Computed values

Ga3GeSc4 (Pmm2) by r²SCAN -> calculated E_gap 0.0 eV
InMg3Pb2Pd2Ru (Amm2) by PET-MAD-S 1.6 (machine-learned potential) -> bulk modulus B0 83 GPa
Co3NiGa2 (P-3m1) by PBEsol+DMFT -> largest long-lived d-shell local moment in the paramagnetic state 0.416 μ_B, highest instantaneous on-site magnetic moment of the d electrons 1.454 μ_B, quasiparticle mass enhancement 1/Z 1.862
AgCN (R3m), biaxial ε∥ = +1%, (11-20) plane by G0W0+BSE -> ground-state direct-exciton binding energy 1.060 eV, optical gap (lowest bright exciton) 5.052 eV, index of refraction at 589 nm (excitons included) 1.868; vs experiment: unstrained AgCN (R3m): refractive index = 1.94 (at 589 nm, greatest principal value)
AlCuTi (Imma) by MACE-MPA-0 (machine-learned potential) -> shear modulus (VRH average) 70.41 GPa, Hill-averaged Young's modulus 176.9 GPa, Hill-averaged Poisson ratio 0.256, longitudinal acoustic velocity (polycrystalline average) 6.428 km/s, transverse elastic wave velocity in the polycrystal 3.680 km/s, Debye temperature ΘD from the average sound velocity 496.5 K
HgTeSe2 (C2/m) by optB88-vdW (remark: without LO-TO splitting) -> highest phonon wavenumber at q = 0 (without LO–TO splitting) 196 cm⁻¹
C15 TaV2 by r²SCAN -> bulk modulus B0 208 GPa; vs experiment: bulk modulus = 200 GPa (C15, at low temperatures)
Cu2Pd2Sn (C2/m), biaxial ε∥ = +2%, (001) plane by r²SCAN -> first-shell Pd bond distance (max.) 2.902 angstrom, out-of-plane strain normal to (001) -3.267 %
Cu6CoNi (P-6m2) by PBEsol+SOC -> near-Fermi-level density of states (DOS, window half-width ≈ 0.2 eV) 0.577 states/eV per atom, largest local magnetic moment (spin contribution) 1.582 μ_B, magnitude of the largest atomic orbital magnetic moment 0.067 μ_B
HfMgO3 (P4mm) by SevenNet-0 (machine-learned potential) -> lowest optical-branch frequency at the BZ center (negative for an imaginary mode) 58.70 cm⁻¹
As2SSe2 (R-3m) by r²SCAN+D3(BJ) -> volume 22 Å³/atom
Ca2MgO3 (Immm) by r²SCAN -> bulk modulus B0 127 GPa